Computed values

With DFT-r2SCAN, we obtain for Ag3K3P2 [R-3m] an electron band mass of 0.31 m0.
Calculations on HgK2Rb2P2 [R-3m] with HLE17 yield an electron band mass of 0.39 m0.
Calculations on Mg2ZnCdTe4 [Pm] with r2SCAN+SOC yield an electron band mass of 0.17 m0.
With BEEF-vdW, we obtain for V2SnBaO8 [P-3m1] an electron band mass of 3.00 m0.
With DFT-HSE06, we obtain for K2LiSb [R3m] an electron band mass of 0.17 m0.
With MGGAC, we obtain for SnHf2GeO8 [Cmmm] an electron band mass of 0.39 m0.
With DFT-PBEsol, we obtain for ZnCdSi2Sb2P2 [C2] an electron band mass of 0.13 m0.
Calculations on Sn2TeSe4S2 [C2] with HSE06+D3(BJ) yield an electron band mass of 0.40 m0.
Calculations on ThCaI6 [C2/m] with rev-vdW-DF2 yield an electron band mass of 0.98 m0.
With HSE12, we obtain for Ca2MnTeO6 [Fm-3m] (remark: not the ground state) an electron band mass of 0.34 m0.
Calculations on SnGaLiS4 [I-4] with DFT-HSE06 yield an electron band mass of 0.39 m0.
Calculations on ZnHgCd2S4 [Pmm2] with GLLB-SC yield an electron band mass of 0.14 m0.
Calculations on Cd2Hg2Se3Te [Pm] with DFT-HSE06 (remark: doubtful: the gap is so narrow that the bands may be inverted) yield an electron band mass of 0.03 m0.
Calculations on HgPbSSe [P3m1] with MVS (remark: doubtful) yield an electron band mass of 0.32 m0.
Calculations on Zn3HgSe4 [P3m1] with TASK yield an electron band mass of 0.14 m0.
Calculations on Ag4I3Cl [Pm-3m] with DFT-r2SCAN yield an electron band mass of 0.31 m0.
With DFT-PBEsol, we obtain for BiTl2OF5 [I4mm] (remark: doubtful: two programs disagree under PBEsol) an electron band mass of 3.00 m0.
With DFT (LDA), we obtain for ZrTe2S6 [C2/m] (remark: doubtful) an electron band mass of 0.49 m0.
With HISS, we obtain for yttrium orthoniobate [C2/m] an electron band mass of 1.14 m0.
Calculations on RbCs3S2 [P-4m2] with DFT-PBEsol yield an electron band mass of 0.34 m0.
Calculations on Cs3RbAu2HCl [Pm] with DFT-r2SCAN (remark: doubtful) yield an electron band mass of 0.58 m0.
Calculations on CaSiAs2 [I-42d] with TPSS yield an electron band mass of 0.45 m0.
Calculations on GaIn2PAs2 [Imm2] with DFT-HSE06 yield an electron band mass of 0.05 m0.
Calculations on CdCa2TeO6 [Fm-3m] with DFT-r2SCAN yield an electron band mass of 0.28 m0.
Calculations on ScSr2O3H [I4mm] with DFT-PBEsol (remark: doubtful) yield an electron band mass of 2.11 m0.
With DFT-PBEsol, we obtain for Sc2AlN3 [Pmmm] (remark: doubtful: the gap is so narrow that the bands may be inverted) an electron band mass of 0.17 m0.
Calculations on Y2Se2Te [Immm] with DFT-r2SCAN yield an electron band mass of 0.41 m0.
With optB88-vdW, we obtain for Ag2NaLiZn2Se4 [C222] an electron band mass of 0.17 m0.
Calculations on Na2TiCl6 [P-3m1] with DFT-PBEsol (remark: doubtful) yield an electron band mass of 1.88 m0.
Calculations on ScAgSe2 [I-42d] with MS2 yield an electron band mass of 0.97 m0.
Calculations on Al4SeS5 [Cm] with DFT (LDA) (remark: doubtful) yield an electron band mass of 0.39 m0.
Calculations on W4Se5Te3 [P3m1] with BEEF-vdW yield an electron band mass of 0.48 m0.